* Zr–O bond cleavage in Zr(OH)3-OZr(OH)3 (a cluster model of ZrO2) by F⁻ in aqueous solution, 6 additional explicit water molecules, 1 M etchant, alternative to the lowest pathway found, incoming group binds to the metal first: ωB97M-V/C-PCM//B3LYP-D4 (remark: this method missed its lab check; the metal has fewer neighbors than in many solids, so may react far more easily than its film; the metal may hold too few waters; ωB97M-V's barriers on metals are below measured ones; forms with a further bridge, which can be much lower, were left out) Gibbs free energy barrier at 25 °C (largest rise from the reactants or any preceding minimum) 68.4 kJ mol⁻¹
* NbC (Fm-3m), La diffusing by the vacancy mechanism, on the Nb sublattice, in a pair with one Nb vacancy: r²SCAN net Bader charge of the La atom in the transition state 1.46 e, local magnetic moment on La in the transition state 0 Bohr magnetons, defect relaxation volume in the saddle-point configuration 14.3 Å³, minimum La-C distance at the transition state 2.35 angstrom, minimum La-Nb distance at the transition state 3.04 angstrom
* breaking of the Si-O bond in a cluster model of SiO2, Si(OSiH3)2F-OSiH3, by HF with H3O⁺ participation in the aqueous phase, 3 extra explicit H2O, [preassociated etchant] = 1 M, associative mechanism: LC-ωPBE-D3(BJ)/SMD//B3LYP-D4 (remark: this method missed its lab check) Gibbs free energy of the third intermediate (adduct) relative to the separated reactants at 25 °C 54.8 kJ mol⁻¹
* additional N atom in a-W64B20N16, one supercell, rate-limiting saddle of the lowest-barrier percolating path, B at 1.41 Å and W at 2.02 and 2.06 Å nearby, without ZPE: RPBE on rescaled r²SCAN geometries (remark: not checked against measurements; exchange with the host's own atoms wasn't searched, and may be easier; for H in metallic glasses such barriers are mostly above the measured ones; a learned potential made the glass) permeation activation energy EP per atom with respect to N2 gas 1.57 eV
* a-In-Ga-O (cation ratio In:Ga = 1:1), O atom (bonded to 1 In and 2 Ga; 3.51 Å from the defect) at interstitial H (charge +1; as a hydroxyl; nearest metals In at 2.7 Å, In at 2.7 Å, In at 2.8 Å, Ga at 3.0 Å and Ga at 3.4 Å): LAK on r²SCAN geometries (remark: such values missed their lab check; a learned potential made the glass; the sign means little, as η is near 1) electric quadrupole coupling constant C_Q of the O-17 nucleus -4.01 MHz
* a-In-Ga-O (cation ratio In:Ga = 2:1), O atom (bonded to 2 In and 1 Ga; 2.80 Å from the defect) at an O vacancy holding one H (charge +1; as H on metal; the missing O was bonded to 2 In and 1 Ga; nearest metals Ga at 1.9 Å, In at 2.3 Å, In at 2.6 Å, In at 3.2 Å and In at 3.4 Å): r²SCAN (remark: such values missed their lab check; a learned potential made the glass) electric quadrupole coupling constant C_Q of the O-17 nucleus 6.43 MHz, electric field gradient asymmetry parameter 0.13
* Ge, interstitial Ti atom, at the measured lattice, charge +2, spin 1, about C3v symmetry, nucleus: Ge with 4 Ge at 2.44 to 2.45 Å, 6.19 Å from the atom with the most spin, mean of 6 alike: PBEsol on HSE06 geometries spin-up minus spin-down electron count in the atom's Voronoi cell 0.004 electrons
* wurtzite AlN (P63mc), Na on Al's site, charge 0, spin 1, about Cs symmetry, nucleus: Al with 4 N at 1.87 to 1.89 Å, 1.89 Å from the atom with the most spin, mean of 2 alike: DD-PBE0 on HSE06 geometries (remark: the isotropic part lacks core polarization) ²⁷Al isotropic hyperfine coupling constant -13.8 MHz, ²⁷Al dipolar hyperfine coupling b (A∥ = a_iso + 2b) 0.47 MHz
* GaP (F-43m), Ni on Ga's site at the P core of the perfect 60° dislocation, Burgers vector 1/2⟨110⟩, line along ⟨110⟩, glide plane (111), core structure: glide set, with a 5/7 ring and a single period, one defect per 15.4 Å of line: r²SCAN (remark: this method missed its lab check in Si; includes the potential of a charged line, which depends on the cell) defect–dislocation interaction energy at EF = Eg/2 above the VBM, attraction counted as positive, charge +1 at the core and -1 in bulk 0.56 eV, binding energy to the dislocation in charge state -1 (positive = attractive) 0.67 eV
* clean (110) surface of InAs, reaction Al (adatom) + In (top layer) → Al (top layer) + In (adatom) (incorporation of an adatom), 1.57 nm² surface cell: RPBE//r²SCAN+rVV10 (remark: not checked against measurements) energy of incorporation, negative when favorable -1.00 eV
* Al3Ir (P63/mmc), free-standing 0.39 nm thick (0001) film, 3 atomic planes, both surfaces ending in Al 1.32 Å above the adjacent Al/Ir plane as cut, [1-100] transport direction, at 300 K: PBEsol on rescaled r²SCAN geometries (remark: not checked against measurements; very sensitive to the Fermi level; run without spin, though it may be magnetic) ballistic conductance divided by width (Gb/W) 3.45 G₀/nm, conductance per unit cross-section in the ballistic limit 0.692 ×10¹⁵ S/m², ballistic conductance per area normalized to the bulk value 2.62, relative conductivity σ/σ_bulk (constant-τ approximation, same τ for both) 1.31
* perovskite-type SrTiO3 in which barium replaces 4 of the strontium atoms and zirconium replaces 4 of the titanium atoms in 8 formula units, one SQS supercell relaxed to zero stress, P1 symmetry, apc ≤ bpc ≤ cpc, monodomain, fixed-strain response at T = 0 K: LDA (remark: the same calculation in r2SCAN+rVV10 missed its lab check; seems to include a switch that may be irreversible; the cell is polar, so this may be a frozen ferroelectric's response; omits the quantum motion that keeps real SrTiO3 non-polar) large-signal permittivity along a over ±1 MV/cm 137, field-induced polarization along a at 1 MV/cm (stiffer sense) 5.56 μC/cm², energy storage density at 1 MV/cm along the a axis, in the stiffer sense 2.66 J/cm³, induced polarization along the a axis at 1 MV/cm for the softer field polarity 18.50 μC/cm², ESD at 1 MV/cm along a (softer bias polarity) 4.23 J/cm³